Compound  Space group  System  Functional  WF [eV]  lab value
MoSi2-type Hf2Cu  -  (001) facet, 11.2 Å slab  GGA-PBE  3.94  -
MoN (molybdenum mononitride)  P63/mmc, hexagonal  (11-20) facet, 4.3 Å slab  GGA-PBE  4.05  MoN (phase not stated): work function 5.33 eV (capacitor top electrode material)
PdTaNbSe6  Cm, monoclinic  sheet, 2-layer stack  rVV10  5.30  -
W3GeSi5  Cm, monoclinic  (010) facet, 6.8 Å slab  GGA-PBE  4.20  -
Pb3Ge2Si  P3m1  (11-20) surface, 9.0 Å film  PW91  4.15  -
NbWO4  -  (010) film, about 11 Å thick ({110} on the underlying tetragonal axes), with Se for the outermost O  GGA-PBE  4.48  -
niccolite (nickel arsenide)  -  (11-20) facet, 3.6 Å slab  GGA-PBEsol  4.68  -
TaWSi4  Cmmm  (010) surface, 11.9 Å film  PW91  4.32  -
CoAl2  -  (001) film, around 8 angstroms thick, outermost aluminum swapped out for titanium  r²SCAN  3.90  -
MnPdGe  -  (10-10) film, thickness ≈ 10 Å  LDA  4.83  -
L10 PdAu  P4/mmm, tetragonal  (110) facet, 12.0 Å slab  LDA  5.69  -
MoReS4  Cm, monoclinic  sheet, 1 layer thick  PBE+D3(BJ)  4.47  -